HISS run on Ta2Fe3Sn (space group P63/mmc) finished: density of states within about 0.4 eV of the Fermi level = 0.501 states/eV per atom, spin polarisation near the Fermi level = -12.87 %, largest spin moment on one atom = 3.120 μB
PBEsol run on C2GeSi6Sn7 (space group Pm, No. 6) finished: density of states within about 0.4 eV of the Fermi level = 0.148 states/eV per atom, energy of mixing from Ge4Si3C and Sn4Si3C in the R3m structure = -1.971 meV/atom
HSE06 run on BaGa4Ir2Rh (space group R-3m, No. 166), substitutional Ni on the Ir site (NiIr), 1 in 8 finished: density of states within about 0.4 eV of the Fermi level = 0.324 states/eV per atom
r²SCAN+rVV10 run on C3Cr2N5Ti6 (space group P1, No. 1), neutral vacant C site (VC) (site 2 of 3), 32-atom cell finished: density of states within about 0.4 eV of the Fermi level = 0.314 states/eV per atom, spin polarisation near the Fermi level = -8.12 %, net spin moment of the cell = 8.757 μB, largest spin moment on one atom = 2.358 μB